First-principles data

crystal	symmetry	system	functional	remark	result
LaYRhPd	Amm2, #38	on the lattice of LaYRhNi	OFR2	-	electronic density of states near the Fermi level (within about 0.2 eV) 0.576 states/eV per atom; mean Fermi velocity ⟨v_F⟩ 4.715 10⁵ m/s
Cs2BaMnBr6	P-3m1, #164	on the lattice of Cs2SrMnBr6	r2SCAN	-	highest spin magnetic moment among all atomic sites 4.613 μB
Ba2CrNbS4O2	I4/mmm, #139	-	PBEsol	not the ground state	electronic density of states near the Fermi level (within about 0.4 eV) 0.216 states/eV per atom; spin polarisation of the electronic states near the Fermi level 65.22 %; highest Γ-point phonon frequency of the simulation cell 658.9 1/cm; highest spin magnetic moment among all atomic sites 2.270 μB
SrSnTe2	Cm, #8	-	HSE06	-	calculated minimum direct energy gap 1.063 eV
CsSnTeS2	P1, #1	-	ωB97X	-	calculated minimum direct energy gap 6.420 eV
TiRhCu	C2/c, #15	+4.5% biaxial strain in the (010) plane	PBEsol	-	lowest optical phonon frequency at Γ (imaginary shown as negative) 31.09 1/cm
RuAl3	P42/mnm	-	PBEsol+DMFT	-	maximum dynamically screened moment of a d shell in the paramagnetic state 0.000 μB; maximum instantaneous local moment of a d shell 1.353 μB
Y3Au2Ga	P4/mmm, #123	-0.75% uniaxial strain along [100]	r²SCAN+SOC	-	volume per atom 22.8 Å³/atom
sodium diselenide	P-1, #2	-	PBEsol	-	lowest optical phonon frequency at Γ (imaginary shown as negative) 89.05 1/cm
Cs4AgI3	Cmmm, #65	at 8 GPa	vdW-DF3-opt1	-	calculated minimum direct energy gap 0.933 eV
PdNiSn	P4/nmm	-	HSE06	without LO-TO splitting	highest optical phonon frequency at Γ 242 1/cm
In2AlGa3P4Sb2	Cm, #8	-	HSE06	-	calculated band gap E_g 0.00 eV